First-principles data

Q: What does PW91 give for the (11-20) face of rhombohedral Li2HCl in R-3m (8.3 Å thick layer)?
A: The conduction band minimum below the vacuum level is 1.72 eV.

Task: estimate the HSE06 hybrid DFT result for a sheet of AgP2BiS6 (remark: doubtful).
Answer: conduction band minimum below the vacuum level 3.92 eV

Task: estimate the DFT (PBE) result for a nanosheet of Ge2TeSe.
Answer: conduction band minimum below the vacuum level 3.36 eV

Q: What does RPBE give for the (11-20) face of trigonal AlGaN2 in P3m1 (7.9 Å thick layer)?
A: The conduction band minimum below the vacuum level is 3.30 eV.

Task: estimate the DFT-LDA result for a nanosheet of claudetite I (As2O3) (1L).
Answer: conduction band minimum below the vacuum level 2.12 eV

Task: estimate the revPBE result for the (100) surface of rutile TiO2 in P42/mnm (4.6 Å film).
Answer: conduction band minimum below the vacuum level 4.58 eV
In the lab, TiO2 (rutile, P42/mnm) shows an electron affinity of 3.9 eV (approximate).

Task: estimate the SCAN result for a nanosheet of Ge2SeS.
Answer: conduction band minimum below the vacuum level 3.26 eV

Q: What does HSE06 hybrid DFT give for the (100) face of θ-Al2O3 in C2/m (17.4 Å thick layer)?
A: The conduction band minimum below the vacuum level is 2.19 eV.
Measurements on Al2O3 (amorphous) find an electron affinity of 3 eV.